At the r2SCAN molecular dynamics level, the recoil ejection of SiF from the surface of β-Si3N4(0001) with 6.0 F and 6.0 NH per nm² (kick 25° from the outward normal at a random open azimuth to the group SiF as a whole, which has 3 Si-N bonds to the surface and whose Si lies 1.28 Å below the highest atom, 1.50 nm² cell at 0 K, one trajectory after a recoil of 21.89 eV) shows a SiF kinetic energy perpendicular to the surface at 6.69 fs of 15.37 eV, a SiF kinetic energy perpendicular to the surface at 12.6 fs of 11.99 eV, a SiF kinetic energy perpendicular to the surface at 21.06 fs of 8.36 eV, a SiF kinetic energy perpendicular to the surface at 30.51 fs of 5.90 eV, a SiF kinetic energy perpendicular to the surface at 41.41 fs of 4.24 eV and a SiF kinetic energy perpendicular to the surface at 54.11 fs of 2.93 eV.
According to r2SCAN molecular dynamics, the recoil ejection of SiF from the surface of Cl-terminated Si(100)-(2×1) (initially one Cl per dimer atom) with 3.4 Cl atoms per nm² replaced by F (8.091 eV center-of-mass recoil of SiF along the outward normal, with its Si atom 1.93 Å below the highest atom and 3 Si-Si bonds to the substrate, cell area 1.18 nm², T = 0 K, one trajectory) has a SiF kinetic energy perpendicular to the surface at 112.05 fs of 0.82 eV and a SiF kinetic energy perpendicular to the surface at 141.48 fs of 0.58 eV.